Calculated properties

| Compound | Symmetry | Method | Mean K Bader volume [Å^3] | Mean Ra Bader volume [Å^3] | Mean H Bader volume [Å^3] | Mean Si Bader volume [Å^3] | Mean O Bader volume [Å^3] |
|---|---|---|---|---|---|---|---|
| KRaSiO3(OH) | #4 | r2SCAN | 19.9 | 29.4 | 1.5 | 3.0 | 18.4 |